{"formula": "Cs3BiF6", "sg": "P42/m", "xc": "DFT (r2SCAN)", "formation energy per atom [eV per atom]": -2.79}